Computed values

Task: estimate the PBE0@PBE result for ZrO$_{2}$ (100) in Pca2$_{1}$, no. 29 (10.5 Å slab).
Answer: conduction band minimum below the vacuum level 2.7 eV
In the lab, ZrO2 (phase not stated) shows an electron affinity of 2.5 eV.

Q: What does PBE give for SnGe$_{2}$ (11$\bar{2}$0) in P3m1, no. 156 (4.2 Å thick hydrogen-passivated film) (remark: doubtful: it includes the strain energy of another functional's geometry)?
A: The γ (relative to bulk and molecular H$_{2}$) is 0.370 J m-2.

Q: What does PBE give for LaYAl$_{2}$O$_{6}$ in R32, no. 155?
A: The E$_{form}$ is -3.3 eV/atom.

Task: estimate the PW91 result for Ti2CoNiSi2 in Pmn21.
Answer: density of states N(E) averaged over approximately E$_{F}$ ± 0.4 eV 0.706 states/eV per atom

Task: estimate the PET-MAD-S 1.6 (machine-learned potential) result for WMoSi$_{4}$ in Cmme, no. 67.
Answer: isotropic shear modulus μ (Hill approximation) 176.4 GPa, VRH-averaged elastic modulus E 407.1 GPa, Hill-averaged Poisson ratio 0.154, longitudinal wave velocity of the polycrystalline aggregate 7.271 km s⁻¹, shear sound speed (polycrystalline) 4.650 km s⁻¹ and Debye temperature derived from elastic moduli 642.0 K

Task: estimate the rSCAN result for Ga$_{2}$AlP$_{2}$As (11$\bar{2}$0) in P3m1, no. 156 (5.9 Å slab) (remark: doubtful: it includes the strain energy of another functional's geometry).
Answer: surface energy per unit area 0.9 J m-2

Q: What does PBE+D3(BJ) give for NbWS4 in Cm?
A: The mean interlayer distance is 5.883 angstrom.

Q: What does PET-OMat-S (machine-learned potential) give for a neutral Rh-on-Co antisite defect in RhCo in P$\bar{6}$m2, no. 187 (in-plane strain: +2% biaxial, plane: (0001), cell size: 36 atoms, μ_Co at the Co-rich limit)?
A: The formation energy is -0.1 eV.

Q: What does PET-OMAD-S+D3(BJ) (machine-learned potential) give for In2PAs in R3m?
A: The atomic volume is 26 Å^3/atom.

Task: estimate the PBEsol+D3 result for a free-standing 2D crystal of 1T-SnSSe (2-layer slab).
Answer: cleavage energy 0.4 J m-2

Task: estimate the r2SCAN+rVV10 result for Mo3 Re1 S6 Se2 in Cm.
Answer: density of states N(E) averaged over approximately E$_{F}$ ± 0.4 eV 0.219 states/eV per atom

Q: What does LDA give for MnFe$_{2}$Si in Fm$\bar{3}$m, no. 225 (remark: doubtful: it includes the strain energy of another functional's geometry)?
A: The E$_{form}$ is -0.4 eV/atom.

Task: estimate the r2SCAN result for substitutional Ta on the Ti site in half-Heusler TiPtSn in F$\bar{4}$3m, no. 216 (1 in every 8 substituted) (remark: doubtful: it includes the strain energy of another functional's geometry).
Answer: ΔE$_{sub}$ 1.7 eV

Q: What does LDA give for a free-standing 2D crystal of TiSSe in P3m1, no. 156 (3-layer slab) (remark: doubtful)?
A: The vacuum work function is 5.8 eV.

Task: estimate the LDA result for a (100)-cut slab of GeTe (about 12 Å thick, with lead in place of the outermost germanium).
Answer: vacuum work function 5.5 eV

Task: estimate the PBEsol result for Cl substituting for S in CoSbS in P213 (1 in 16).
Answer: a 5.766 angstrom, average bond length at the dopant site (4 nearest neighbors) 2.439 angstrom and change in cell volume per atom 0.516 %